Computed values

## CdBiS2Cl (C2/m, no. 12)
DFT (PBEsol) results
aggregate shear-wave velocity V_S: 1.880 km s⁻¹
Debye temperature derived from elastic moduli: 218.9 K